1. GdTi0.5Sc0.5O3 [Pnma, No. 62], disordered solid solution: r2SCAN+U atomic volume 12.2 Å³ per atom
2. In3Te4 [R-3m, No. 166]: r2SCAN+rVV10 atomic volume 31.0 Å³ per atom
3. Ag0.492Al0.508 [Fm-3m, No. 225], disordered solid solution: DFT-r2SCAN atomic volume 16.4 Å³ per atom
4. Bi2Nb3S6 [P63/mcm, No. 193]: DFT-r2SCAN atomic volume 22.9 Å³ per atom
5. UHCl2 [P63/mmc, No. 194]: r2SCAN+rVV10 atomic volume 21.4 Å³ per atom
6. Sc0.25Mg0.75B2 [P6/mmm, No. 191], disordered solid solution: DFT-r2SCAN atomic volume 9.7 Å³ per atom
7. ZnSe0.929O0.071 [P63mc, No. 186], disordered solid solution: DFT-r2SCAN atomic volume 21.8 Å³ per atom
8. Ti2GeN [P63/mmc, No. 194]: DFT-r2SCAN atomic volume 12.7 Å³ per atom